## TaV<sub>5</sub>C<sub>6</sub> (space group C2/m)
SG4 results
density of states within about 0.4 eV of the Fermi level: 0.552 states/eV per atom

## Ca<sub>2</sub>Pt<sub>2</sub>In (space group C2/c), (010)-oriented surface, 11.3 Å thick film
DFT-PBEsol results
density of states within about 0.2 eV of the Fermi level: 0.459 states/eV per atom

## YScCu (space group I4mm), (110) surface, 11.7 Å film
DFT-r2SCAN results
mean distance to the nearest neighbour: 2.736 Å
distance between the film's outermost nuclei: 9.585 Å
shortest distance between two atoms: 2.614 Å

## Y3Se2 (space group R-3c), (10-11) surface, 14.2 Å film
DFT-HSE06 results
work function: 3.03 eV

## BaAgI<sub>3</sub> (space group C2/m), (001)-oriented surface, 5.1 Å thick film
DFT-r2SCAN results
ionization energy: 6.12 eV

## CoIn<sub>2</sub> (space group Fddd), (100)-oriented surface, 6.4 Å thick film
DFT-HSE06 results
calculated band gap: 0.00 eV

## VPt<sub>3</sub> (space group P6<sub>3</sub>/mmc), Cu<sub>Pt</sub>, 1 out of 18
DFT-PBEsol results
remark: doubtful: the cells may be in different spin or electronic states, so their differences needn't come from the stated change
density of states within about 0.4 eV of the Fermi level: 0.981 states/eV per atom
spin polarisation near the Fermi level: 3.20 %
net spin moment of the cell: 0.686 μB
largest spin moment on one atom: 0.762 μB

## Ga<sub>2</sub>B<sub>4</sub>As<sub>3</sub>Sb<sub>3</sub> (space group P3m1), neutral As<sub>B</sub> (site 2 of 4), 36-atom cell, μ<sub>i</sub> = μ<sub>i</sub>(pure element)
DFT-r2SCAN results
formation energy: 2.17 eV

## K<sub>3</sub>NiO<sub>2</sub> (space group P4<sub>2</sub>/mnm), (100)-oriented surface, 6.0 Å thick film
r2SCAN+rVV10 results
largest spin moment on one atom: 0.841 μB

## Pd<sub>4</sub>NiCuSn<sub>2</sub> (space group Pmmm), neutral Sn<sub>Pd</sub> (site 1 of 3), supercell size: 32 atoms
DFT-r2SCAN results
mean outward shift of the defect site's first shell of neighbours: 0.035 Å
largest shift of a host atom: 0.183 Å

## Hf<sub>6</sub>Fe<sub>5</sub>Ni (space group Immm), neutral Hf<sub>Fe</sub> (site 2 of 3), supercell size: 24 atoms
mBEEF results
density of states within about 0.4 eV of the Fermi level: 0.768 states/eV per atom

## scandium orthoaluminate (space group P2<sub>1</sub>/m), (010)-oriented surface, 9.7 Å thick film
DFT-HSE06 results
calculated smallest direct gap: 5.105 eV

## Fr<sub>2</sub>RbSb (space group P6<sub>3</sub>/mmc), Bi<sub>Sb</sub>, 1 out of 8
DFT-r2SCAN results
lattice constant a: 6.486 Å
lattice constant c: 12.29 Å
mean distance from the doped site to its 11 nearest neighbours: 4.118 Å
change in volume per atom: 0.622 %

## ZrTe2 (space group P63mc), sheet, 3 layers
rev-vdW-DF2 results
calculated band gap: 0.00 eV

## HfTiPt<sub>2</sub>Se<sub>8</sub> (space group C2), neutral Ti<sub>Pt</sub> (site 1 of 2), supercell size: 36 atoms
r2SCAN+D3(BJ) results
mean outward shift of the defect site's first shell of neighbours: 0.032 Å
largest shift of a host atom: 0.274 Å

## LaScAgGa (space group F-43m)
DFT-r2SCAN results
lattice constant a: 7.242 Å

## HfNb<sub>2</sub>Ge (space group Cmcm), (001)-oriented surface, 4.1 Å thick film
DFT-PBEsol results
work function: 4.26 eV

## CaPtAl (space group P-62m), (10-10)-oriented surface, 17.8 Å thick film
MS1 results
remark: doubtful: it includes the strain energy of another functional's geometry
surface energy: 1.07 J/m²

## Ca<sub>2</sub>Mg<sub>3</sub>Ag (space group P6<sub>3</sub>/mmc), Pb<sub>Ag</sub>, 1 out of 6
r2SCAN+SOC results
remark: doubtful: it includes the strain energy of another functional's geometry
substitution energy: -0.75 eV

## α2-trititanium aluminide, Pb<sub>Ti</sub>, x_Pb = 8.33%
DFT-HSE06 results
calculated gap between filled and empty levels: 0.000 eV

## Ti2V5W5 (space group P3m1), neutral Ti vacancy (14-fold site), 36-atom cell, from the pure elements
PET-MAD-S 1.6 (machine-learned potential) results
formation energy: 3.34 eV

## Ga<sub>2</sub>Al<sub>3</sub>BAs<sub>6</sub> (space group Cm)
DFT-PBEsol results
volume: 21.3 Å³ per atom

## Ga<sub>4</sub>PSb<sub>3</sub> (space group R3m), In<sub>Ga</sub> (site 1 of 4), 1 out of 16
SG4 results
density of states within about 0.4 eV of the Fermi level: 0.066 states/eV per atom

## Ca2TiGeO6 (space group I4/m)
DFT-r2SCAN results
volume: 10.8 Å³ per atom

## TiTe2 (space group P63mc)
r2SCAN+D3(BJ) results
formation energy: -0.82 eV per atom
lab value: TiTe2 (P-3m1): formation enthalpy -50.9 kcal/mol

## LaY<sub>4</sub>Al<sub>5</sub> (space group P4/mmm)
v2-sregTM results
calculated band gap: 0.00 eV

## Y<sub>2</sub>Cu<sub>2</sub>Ga (space group C2/m), neutral Va<sub>Y</sub>, 35-atom cell, μ<sub>i</sub> = μ<sub>i</sub>(pure element)
DFT-HSE06 results
remark: doubtful: it includes the strain energy of another functional's geometry
formation energy: 1.73 eV

## Hf<sub>5</sub>MnFe<sub>4</sub> (space group P4/mmm), (110)-oriented surface, 6.6 Å thick film
DFT-r2SCAN results
surface energy: 2.09 J/m²

## KSrBi (space group P6<sub>3</sub>/mmc), (10-10)-oriented surface, 5.1 Å thick film
WC results
work function: 2.69 eV

## Hf3ZrAl2 (space group P-3m1)
DFT-HSE06 results
density of states within about 0.4 eV of the Fermi level: 0.676 states/eV per atom
shear modulus (Hill average): 65.64 GPa
Young's modulus (Hill average): 165.3 GPa
highest zone-centre vibration of the computed cell: 305.1 cm⁻¹
energy of mixing from Zr2Al and Hf2Al in the P63/mmc structure: 4.928 meV/atom
Poisson's ratio (Hill average): 0.259

## SnZnTe2 (space group P63mc)
PET-OMAD-S+D3(BJ) (machine-learned potential) results
shear modulus (Hill average): 14.94 GPa
Young's modulus (Hill average): 38.95 GPa
elastic constant C11: 58.73 GPa
elastic constant C12: 24.09 GPa
elastic constant C13: 15.08 GPa
elastic constant C33: 72.02 GPa

## Cu2Al2Se3Te (space group C2)
DFT-r2SCAN results
formation energy: -0.66 eV per atom